gas-phase dissociation Mo(NtBu)2(OH)2 → Mo(NtBu)(OH)2 + NtBu by PBE0-D3(BJ)//ωB97X-D3(BJ) (remark: not checked against measurements; a ground state's spin is unsure) -> D_0 4.62 eV
the gas-phase dissociation i-C3F7 → C3F6 + F, parent molecule: heptafluoroisopropyl radical by r²SCAN-D4//ωB97X-D3(BJ) (remark: not checked against measurements) -> D_0 3.04 eV
the gas-phase dissociation SbH2(SiMe3) → SbH2 + SiMe3 by r²SCAN-D4//ωB97X-D3(BJ) (remark: not checked against measurements) -> D_0 2.45 eV
MoO2H → Mo(O)H + O (gas phase) by r²SCAN-D4//ωB97X-D3(BJ) (remark: not checked against measurements) -> D_0 6.68 eV
the gas-phase dissociation AsO → As + O by ωB97M-V//ωB97X-D3(BJ) (remark: not checked against measurements) -> D_0 4.85 eV
gas-phase dissociation Zr(MeCp)Me → ZrMe + MeCp by ωB97M-V//ωB97X-D3(BJ) (remark: not checked against measurements; a ground state's spin is unsure) -> D_0 4.43 eV
FeI(CO) → Fe(CO) + I (gas phase) by CCSD(T)//ωB97X-D3(BJ) (remark: not checked against measurements; a ground state's spin is unsure) -> D_0 3.71 eV
gas-phase dissociation ZrCl2(OEt) → ZrCl2 + OEt by r²SCAN-D4//ωB97X-D3(BJ) (remark: not checked against measurements; a structure keeps a stray imaginary mode) -> D_0 5.09 eV
bond scission in a free CuCl(NH2) molecule to form CuCl and NH2 by PBE0-D3(BJ)//ωB97X-D3(BJ) (remark: not checked against measurements; the double hybrid and the other functionals disagree) -> D_0 2.42 eV
gas-phase dissociation MoCp2(OH)2 → MoCp2(OH) + OH by r²SCAN-D4//ωB97X-D3(BJ) (remark: not checked against measurements) -> D_0 3.04 eV
gas-phase dissociation Cu(acac)(PH3) → Cu(PH3) + acac, acac: acetylacetonato by ωB97M-V//ωB97X-D3(BJ) (remark: not checked against measurements) -> D_0 4.29 eV
TeCl(SH) → Te(SH) + Cl (gas phase) by B2GP-PLYP-D3(BJ)//ωB97X-D3(BJ) (remark: not checked against measurements) -> D_0 2.52 eV
bond scission in a free HfO(OH)2 molecule to form HfO(OH) and OH by CCSD(T)//ωB97X-D3(BJ) (remark: not checked against measurements) -> D_0 5.17 eV
NbF4Cl → NbF3Cl + F (gas phase) by ωB97M-V//ωB97X-D3(BJ) (remark: not checked against measurements) -> D_0 5.03 eV
gas-phase dissociation MoO2Cl(NMe2) → MoOCl(NMe2) + O by ωB97M-V//ωB97X-D3(BJ) (remark: not checked against measurements; a ground state's spin is unsure) -> D_0 6.28 eV
the gas-phase dissociation IrCl2Br → IrCl2 + Br by PBE0-D3(BJ)//ωB97X-D3(BJ) (remark: not checked against measurements) -> D_0 2.13 eV
bond scission in a free Nb(SH)2 molecule to form Nb(SH) and SH by B2GP-PLYP-D3(BJ)//ωB97X-D3(BJ) (remark: not checked against measurements) -> D_0 3.78 eV
gas-phase dissociation NEtMe2 → CH3N(CH2)CH2CH3 + H, parent molecule: ethyldimethylamine by PBE0-D3(BJ)//ωB97X-D3(BJ) (remark: not checked against measurements) -> D_0 3.73 eV
gas-phase dissociation SiCl(OEt) → Si(OEt) + Cl by ωB97M-V//ωB97X-D3(BJ) (remark: not checked against measurements) -> D_0 4.76 eV
C2F5CN → CF3CFCN + F (gas phase), parent molecule: pentafluoropropionitrile by ωB97M-V//ωB97X-D3(BJ) (remark: not checked against measurements) -> D_0 4.54 eV
PdF2 → PdF + F (gas phase) by PBE0-D3(BJ)//ωB97X-D3(BJ) (remark: not checked against measurements; a ground state's spin is unsure) -> D_0 3.07 eV
HfClBr3 → HfBr3 + Cl (gas phase) by PBE0-D3(BJ)//ωB97X-D3(BJ) (remark: not checked against measurements) -> D_0 5.18 eV
gas-phase dissociation ZnMe2(PH3) → ZnMe2 + PH3 by CCSD(T)//ωB97X-D3(BJ) (remark: not checked against measurements) -> D_0 0.06 eV
gas-phase dissociation SnH2(PMe3) → SnH2 + PMe3 by CCSD(T)//ωB97X-D3(BJ) (remark: not checked against measurements) -> D_0 1.15 eV
gas-phase dissociation AlMe2(NEt2) → AlMe2 + NEt2 by B2GP-PLYP-D3(BJ)//ωB97X-D3(BJ) (remark: not checked against measurements) -> D_0 4.04 eV
the gas-phase dissociation SiMe2(vinyl) → SiMe2 + C2H3 by B2GP-PLYP-D3(BJ)//ωB97X-D3(BJ) (remark: not checked against measurements) -> D_0 3.16 eV
gas-phase dissociation GaMe2(nPr) → GaMe2 + nPr by r²SCAN-D4//ωB97X-D3(BJ) (remark: not checked against measurements) -> D_0 2.79 eV
the gas-phase dissociation ZnEt(tBu) → ZnEt + tBu by B2GP-PLYP-D3(BJ)//ωB97X-D3(BJ) (remark: not checked against measurements) -> D_0 2.46 eV
gas-phase dissociation W(NtBu)2(NMe2) → W(NtBu)2 + NMe2 by ωB97M-V//ωB97X-D3(BJ) (remark: not checked against measurements; spin-contaminated) -> D_0 3.92 eV
gas-phase dissociation SiMe(OH)2 → Si(OH)2 + CH3 by PBE0-D3(BJ)//ωB97X-D3(BJ) (remark: not checked against measurements) -> D_0 1.86 eV
bond scission in a free Zr(SiCl3)Cl3 molecule to form ZrCl3 and SiCl3 by B2GP-PLYP-D3(BJ)//ωB97X-D3(BJ) (remark: not checked against measurements) -> D_0 2.58 eV
gas-phase dissociation ScCl2(OMe) → ScCl(OMe) + Cl by r²SCAN-D4//ωB97X-D3(BJ) (remark: not checked against measurements) -> D_0 5.29 eV